PBEsol run on manganese zirconium oxide (MnZr3O) in Cmcm finished: Debye characteristic temperature from elastic data = 456.4 K
BEEF-vdW run on hafnium titanate in Cmmm finished: Debye characteristic temperature from elastic data = 575.4 K
HSE06 run on intermetallic ZnTiGa2 in P4/mmm, on the lattice of MgTiGa2 finished: Debye characteristic temperature from elastic data = 377.4 K
PBEsol run on sodium yttrium bismuth telluride (Na2YBiTe4) in P2/m finished: Debye characteristic temperature from elastic data = 186.7 K
PBEsol run on SnGe4SiN8 in I-4 finished: Debye characteristic temperature from elastic data = 579.9 K
SOGGA11 run on Al2NP in Pmn2_1 finished: Debye characteristic temperature from elastic data = 549.5 K
PBEsol run on intermetallic Cs2CdPb in Cmcm finished: Debye characteristic temperature from elastic data = 87.85 K
r2SCAN run on Ru4NiAl5 in C2/m, on the lattice of Ru4NiSi5 finished: Debye characteristic temperature from elastic data = 610.0 K